Simulation summary

We ran r²SCAN+rVV10 on InBiTe<sub>2</sub> [R-3m] and found that its energy of the cheapest swap of two unlike atoms is 0.60 eV.